DFT results

DD-r²SCAN run on m-hafnia, Ta_Hf–Sr_Hf, in its lowest form at each charge (remark: not checked against measurements) finished: relaxation volume (charge -1, Fermi level at the valence band top) = 10.0 Å³, relaxation volume (charge -1, Fermi level at the conduction band bottom) = 8.8 Å³, slope of the formation energy with tensile biaxial strain in the (001) plane (charge -1, Fermi level at the valence band top) = -223 meV/%, slope of the formation energy with tensile strain under uniaxial stress along [100] (charge -1, Fermi level at the valence band top) = -108 meV/%
hybrid DFT (HSE06) run on zircon (ZrSiO4), V_O–S_O, in the lowest form on its migration path (remark: not checked against measurements) finished: relaxation volume (charge +2, Fermi level at the valence band top) = 9.8 Å³, relaxation volume (charge +2, Fermi level at the conduction band bottom) = 18.6 Å³
DFT (r2SCAN) run on MgO (Fm-3m), Ca on Mg's site next to a vacancy of Mg, in the lowest form on its migration path (remark: not checked against measurements) finished: relaxation volume (charge -2, Fermi level at the valence band top) = 13.7 Å³, relaxation volume (charge -2, Fermi level at the conduction band bottom) = -5.9 Å³
hybrid DFT (HSE06) run on HZO (Pc, monoclinic), F_O–Al_Zr, an ordered alloy, in its lowest form at each charge (remark: not checked against measurements) finished: relaxation volume (charge -1, Fermi level at the valence band top) = 0.2 Å³, relaxation volume (charge -1, Fermi level at the conduction band bottom) = -1.5 Å³
DFT (r2SCAN) run on A-type lanthana, Zr_La–Hf_La, in its lowest form at each charge (remark: not checked against measurements) finished: relaxation volume (charge -1, Fermi level at the valence band top) = -9.3 Å³, relaxation volume (charge -1, Fermi level at the conduction band bottom) = -9.6 Å³
DFT (r2SCAN) run on cubic ruthenium monosilicide (Pm-3m, cubic), interstitial I diffusion, at rest I takes a site of Si and pushes that atom out, at the highest saddle for diffusion in three dimensions, I next to 6 Si and 6 Ru, host Si displaced off the lattice sites (remark: rough, from a coarse k-mesh) finished: relaxation volume = 41.1 Å³
hybrid DFT (HSE06) run on 4H-silicon carbide (P6_3mc, hexagonal), Si_C–B_C, in its lowest form at each charge (remark: not checked against measurements) finished: relaxation volume (charge 0) = 19.1 Å³, slope of the formation energy with tensile biaxial strain in the (001) plane (charge 0) = -431 meV/%, slope of the formation energy with tensile strain under uniaxial stress along [100] (charge 0, minimum over orientations) = -222 meV/%, slope of the formation energy with tensile strain under uniaxial stress along [100] (charge 0, maximum over orientations) = -77 meV/%
hybrid DFT (HSE06) run on germanium, F_i–Si_Ge, in its lowest form at each charge finished: relaxation volume (charge +1, Fermi level at the valence band top) = 15.1 Å³, relaxation volume (charge +1, Fermi level at the conduction band bottom) = 23.3 Å³, slope of the formation energy with tensile biaxial strain in the (001) plane (charge +1, Fermi level at the valence band top) = -89 meV/%, slope of the formation energy with tensile strain under uniaxial stress along [110] (charge +1, Fermi level at the valence band top, minimum over orientations) = -84 meV/%, slope of the formation energy with tensile strain under uniaxial stress along [110] (charge +1, Fermi level at the valence band top, maximum over orientations) = -3 meV/%
hybrid DFT (HSE06) run on tetragonal hafnium silicate (I4_1/amd, tetragonal), Ti_Hf–La_Hf, in its lowest form at each charge (remark: not checked against measurements) finished: relaxation volume (charge +1, Fermi level at the valence band top) = 12.4 Å³, relaxation volume (charge +1, Fermi level at the conduction band bottom) = 16.3 Å³
hybrid DFT (HSE06) run on cubic yttria, V_O–Ge_Y, in its lowest form at each charge (remark: not checked against measurements) finished: relaxation volume (charge -1, Fermi level at the valence band top) = 2.6 Å³, relaxation volume (charge -1, Fermi level at the conduction band bottom) = -2.0 Å³, slope of the formation energy with tensile biaxial strain in the (001) plane (charge -1, Fermi level at the valence band top, minimum over orientations) = -39 meV/%, slope of the formation energy with tensile biaxial strain in the (001) plane (charge -1, Fermi level at the valence band top, maximum over orientations) = -16 meV/%, slope of the formation energy with tensile strain under uniaxial stress along [110] (charge -1, Fermi level at the valence band top, minimum over orientations) = -58 meV/%, slope of the formation energy with tensile strain under uniaxial stress along [110] (charge -1, Fermi level at the valence band top, maximum over orientations) = 45 meV/%
DFT (r2SCAN) run on tetragonal intermetallic Al4Ca (I4/mmm, tetragonal), V_Ca–O_i finished: relaxation volume (180-site supercell) = -0.4 Å³, distance from the defect atom to the nearest Al atom = 1.84 Å, distance from the O defect atom to the center of the vacant site = 2.65 Å
DFT (r2SCAN) run on quartz (silica) (P3_221, trigonal), C_Si–C_Si, in its lowest form at each charge (remark: depends on the cell's size; the pair may not be bound; not checked against measurements) finished: relaxation volume (charge 0) = -57.5 Å³, slope of the formation energy with tensile biaxial strain in the (001) plane (charge 0) = 225 meV/%, slope of the formation energy with tensile strain under uniaxial stress along [100] (charge 0, minimum over orientations) = 66 meV/%, slope of the formation energy with tensile strain under uniaxial stress along [100] (charge 0, maximum over orientations) = 133 meV/%
HSEsol run on cuprite (copper(I) oxide), Zn_Cu–Zn_Cu, in its lowest form at each charge (remark: the pair may not be bound; not checked against measurements) finished: relaxation volume (charge +2, Fermi level at the valence band top) = 3.9 Å³, relaxation volume (charge +2, Fermi level at the conduction band bottom) = 11.3 Å³, slope of the formation energy with tensile biaxial strain in the (001) plane (charge +2, Fermi level at the valence band top, minimum over orientations) = -19 meV/%, slope of the formation energy with tensile biaxial strain in the (001) plane (charge +2, Fermi level at the valence band top, maximum over orientations) = -3 meV/%, slope of the formation energy with tensile strain under uniaxial stress along [110] (charge +2, Fermi level at the valence band top, minimum over orientations) = -13 meV/%, slope of the formation energy with tensile strain under uniaxial stress along [110] (charge +2, Fermi level at the valence band top, maximum over orientations) = 1 meV/%
DFT (r2SCAN) run on monoclinic intermetallic CuAl (C2/m, monoclinic), N at a vacancy of Cu near Cu on Al's site, replacing one 4i Al atom whose nearest neighbor is Cu at 2.50 Å, cell with β = 125° finished: relaxation volume (240-site supercell) = -4.2 Å³, distance from the defect atom to the nearest Al atom = 1.85 Å
DFT (r2SCAN) run on monoclinic gallium(III) oxide, Si_Ga–Li_Ga, in its lowest form at each charge (remark: not checked against measurements) finished: relaxation volume (charge +1, Fermi level at the valence band top) = -2.9 Å³, relaxation volume (charge +1, Fermi level at the conduction band bottom) = 4.3 Å³
DFT (r2SCAN) run on zinc-blende GaP (F-43m), Cd on Ga's site next to O on P's site, in its lowest form at each charge (remark: not checked against measurements) finished: relaxation volume (charge -2, Fermi level at the valence band top) = -4.8 Å³, relaxation volume (charge -2, Fermi level at the conduction band bottom) = 1.3 Å³, slope of the formation energy with tensile biaxial strain in the (001) plane (charge -2, Fermi level at the valence band top, minimum over orientations) = -23 meV/%, slope of the formation energy with tensile biaxial strain in the (001) plane (charge -2, Fermi level at the valence band top, maximum over orientations) = 137 meV/%, slope of the formation energy with tensile strain under uniaxial stress along [110] (charge -2, Fermi level at the valence band top, minimum over orientations) = -49 meV/%, slope of the formation energy with tensile strain under uniaxial stress along [110] (charge -2, Fermi level at the valence band top, maximum over orientations) = 67 meV/%